With HSE06+D3(BJ) + transition-state theory with a kT/h prefactor, we obtain for an O vacancy near the interface of amorphous Al2O3 on monolayer MoS2 (1.5 Å into the amorphous Al2O3 from interface 1, total charge +2, reaction: H in the O vacancy + H on a nearby anion → the vacancy + H2) (remark: one path at one site in one model; may include a change elsewhere in the stack; the products have a lower arrangement; not checked against measurements) a log10(k_rev/s⁻¹) with zero-point energy correction at 125 °C of 4.2 and a log10(k_rev/s⁻¹) with zero-point energy correction at 400 °C of 8.0.
Calculations on an O vacancy near the amorphous Al2O3/β-Ga2O3(-201) interface (0.7 Å into the amorphous Al2O3 from interface 2, total charge +2, reaction: H in the O vacancy + H on a nearby anion → the vacancy + H2) with HISS + transition-state theory with a kT/h prefactor (remark: one path at one site in one model; not checked against measurements) yield a log10(k_rev/s⁻¹) with zero-point energy correction at 125 °C of 10.8 and a log10(k_rev/s⁻¹) with zero-point energy correction at 400 °C of 11.9.
With HISS + transition-state theory with a kT/h prefactor, we obtain for a near-interface N-Si2 dangling bond in the Si4O5N2/Si(001) system (3.7 Å into the amorphous Si4O5N2 from interface 2, total charge +1, reaction: N-H → bare N + H on a nearby anion) (remark: one path at one site in one model; the products have a lower arrangement; a carrier stays in the bands, so the reacting atoms have another charge; not checked against measurements) a log10(k_rev/s⁻¹) with zero-point energy correction at 125 °C of 8.8 and a log10(k_rev/s⁻¹) with zero-point energy correction at 400 °C of 10.7.
With HSE06 + transition-state theory with a kT/h prefactor, we obtain for near-interfacial oxygen vacancy in the Al2SiO5/GaN(0001) system (0.8 Å into the amorphous Al2SiO5 from interface 1, the Ga face, (0001), of GaN against Al2SiO5, total charge 0, reaction: the O vacancy + H2 → 2 H on its cations) (remark: one path at one site in one model; not checked against measurements) a log10(k_rev/s⁻¹) with zero-point energy correction at 125 °C of -1.9 and a log10(k_rev/s⁻¹) with zero-point energy correction at 400 °C of 4.4.
With r²SCAN + transition-state theory with a kT/h prefactor, we obtain for an O vacancy near the interface of SiO2 on relaxed Si0.25Ge0.75(001) (0.1 Å into the Si0.25Ge0.75 from interface 1, total charge +1, reaction: Si-H-Si → Si-Si + H on a nearby anion) (remark: one path at one site in one model; the products have a lower arrangement; not checked against measurements) a log10(k_rev/s⁻¹) with zero-point energy correction at 125 °C of 1.1 and a log10(k_rev/s⁻¹) with zero-point energy correction at 400 °C of 6.2.
Calculations on a germanium dangling bond with three silicon neighbors near the interface between SiO2 and relaxed Si0.75Ge0.25(001) (0.5 Å into the Si0.75Ge0.25 from interface 2, total charge 0, reaction: Ge• + HF → Ge-F + H) with RPBE + transition-state theory with a kT/h prefactor (remark: one path at one site in one model; the released atom ends up bonded, not free; the products have a lower arrangement; not checked against measurements) yield a log10(k_rev/s⁻¹) with zero-point energy correction at 125 °C of -0.9 and a log10(k_rev/s⁻¹) with zero-point energy correction at 400 °C of 5.0.
With RPBE + transition-state theory with a kT/h prefactor, we obtain for an O vacancy near the GeO2/Ge(001) interface (model 2) (1.5 Å into the Ge from interface 1, total charge 0, reaction: Ge-Ge + H2O → Ge-OH + H-Ge) (remark: one path at one site in one model; the products have a lower arrangement; not checked against measurements) a log10(k_rev/s⁻¹) with zero-point energy correction at 125 °C of 6.9 and a log10(k_rev/s⁻¹) with zero-point energy correction at 400 °C of 9.6.
With r²SCAN + transition-state theory with a kT/h prefactor, we obtain for an As–As bonded As dangling bond with two further Ga back-bonds, close to the Al$_{2}$O$_{3}$-on-As-terminated GaAs(001) interface (1.6 Å into the GaAs from interface 2, the lower As-terminated (001) face of GaAs against Al2O3, total charge +1, reaction: As-H + H in a bond of the channel → bare As + H2) (remark: one path at one site in one model; a route with other bond changes is lower; the bonds that change differ from those named; an end point may not be fully relaxed; the path dips below its end; not checked against measurements) a log10(k_rev/s⁻¹) with zero-point energy correction at 125 °C of 5.2 and a log10(k_rev/s⁻¹) with zero-point energy correction at 400 °C of 8.6.
With HSE06 + transition-state theory with a kT/h prefactor, we obtain for regular silicon-oxygen bond near the interface of amorphous Al2O3 on amorphous SiO2 (0.4 Å into the amorphous Al2O3 from interface 1, total charge 0, reaction: Si-O + HF → Si-F + H-O) (remark: one path at one site in one model; an end point may not be fully relaxed; not checked against measurements) a log10(k_rev/s⁻¹) with zero-point energy correction at 125 °C of 2.8 and a log10(k_rev/s⁻¹) with zero-point energy correction at 400 °C of 7.2.
With RPBE + transition-state theory with a kT/h prefactor, we obtain for a near-interface N-Si2 dangling bond in the Si2N2O/Si(001) system (3.2 Å into the amorphous Si2N2O from interface 2, total charge 0, reaction: N• + H2 → N-H + H) (remark: one path at one site in one model; only one step of a longer route, starting from an intermediate; not checked against measurements) a log10(k_rev/s⁻¹) with zero-point energy correction at 125 °C of 8.6 and a log10(k_rev/s⁻¹) with zero-point energy correction at 400 °C of 10.6.
Calculations on an O vacancy near the interface of amorphous La2O3 on amorphous SiO2 (1.2 Å into the amorphous SiO2 from interface 1, total charge +1, reaction: Si-H-Si → Si-Si + H on a nearby anion) with HISS + transition-state theory with a kT/h prefactor (remark: one path at one site in one model; the products have a lower arrangement; not checked against measurements) yield a log10(k_rev/s⁻¹) with zero-point energy correction at 125 °C of -11.0 and a log10(k_rev/s⁻¹) with zero-point energy correction at 400 °C of -1.0.
With HISS + transition-state theory with a kT/h prefactor, we obtain for Ge dangling bond back-bonded to two Ge and one O near the HfO2/Ge(001) interface (0.4 Å into the Ge from interface 2, the lower (001) face of Ge against HfO2, total charge 0, reaction: among the atoms of Ge-H + HF, a step that breaks Ge-H, O-Hf, Hf-O, O-H and Hf-F and forms Ge-F, Hf-O and H-H) (remark: one path at one site in one model; a more direct path may be much lower; an end point may not be fully relaxed; may include a change elsewhere in the stack; more than one step, with one saddle converged; not checked against measurements) a log10(k_rev/s⁻¹) with zero-point energy correction at 125 °C of 9.1 and a log10(k_rev/s⁻¹) with zero-point energy correction at 400 °C of 10.9.
With HSE06 + transition-state theory with a kT/h prefactor, we obtain for a near-interface Ge dangling-bond defect backed by one Ge and two Si at SiO2 on relaxed Si0.5Ge0.5(001) (0.5 Å into the Si0.5Ge0.5 from interface 2, total charge +1, reaction: Ge-H → bare Ge + H in a nearby bond) (remark: one path at one site in one model; the products have a lower arrangement; this method missed its lab check) a log10(k_rev/s⁻¹) with zero-point energy correction at 125 °C of 6.7 and a log10(k_rev/s⁻¹) with zero-point energy correction at 400 °C of 9.5.
Calculations on an O vacancy near the interface of amorphous La2O3 on amorphous HfO2 (1.3 Å into the amorphous HfO2 from interface 1, total charge +1, reaction: H in the O vacancy → the vacancy + H on a nearby anion) with HSE06 + transition-state theory with a kT/h prefactor (remark: one path at one site in one model; the products have a lower arrangement; not checked against measurements) yield a log10(k_rev/s⁻¹) with zero-point energy correction at 125 °C of 7.7 and a log10(k_rev/s⁻¹) with zero-point energy correction at 400 °C of 10.1.
Calculations on the oxygen vacancy near the interface between Al2O3 and In-terminated InAs(001) (0.4 Å into the amorphous Al2O3 from interface 1, the upper cation-terminated (001) face of InAs against Al2O3, total charge 0, reaction: the O vacancy + H2 → 2 H on its cations) with HISS + transition-state theory with a kT/h prefactor (remark: one path at one site in one model; the H2 is bound to the site; an end point may not be fully relaxed; may include a change elsewhere in the stack; not checked against measurements) yield a log10(k_rev/s⁻¹) with zero-point energy correction at 125 °C of -1.5 and a log10(k_rev/s⁻¹) with zero-point energy correction at 400 °C of 4.6.
Calculations on an O vacancy near the interface of HfO2 on GaN(0001) (3.0 Å into the amorphous HfO2 from interface 1, the Ga face, (0001), of GaN against HfO2, total charge +1, reaction: H in the O vacancy → the vacancy + H on a nearby anion) with r²SCAN + transition-state theory with a kT/h prefactor (remark: one path at one site in one model; the products have a lower arrangement; not checked against measurements) yield a log10(k_rev/s⁻¹) with zero-point energy correction at 125 °C of 10.5 and a log10(k_rev/s⁻¹) with zero-point energy correction at 400 °C of 11.7.